Computed values

Si(100)-p(2×2) (clean, buckled dimers), surface Si atom (bonded to 3 Si, and to N of the adsorbate; 0.2 Å below the adsorbate-free surface's top heavy atom) beside the adsorbed product of the step Hf(NEtMe)4 → Hf(NEtMe)3* + NEtMe*, coverage 0.85 per nm²
functional: HSE06 ΔSCF on r2SCAN+rVV10 geometries
remark: its lab check passed, but had no case like this; the product may have lower forms
Si 2p3/2 XPS binding energy referred to the vacuum level of the surface before adsorption and calibrated to a single measured peak: 104.56 eV
Si 2p3/2 binding energy shift relative to the substrate peak: 0.26 eV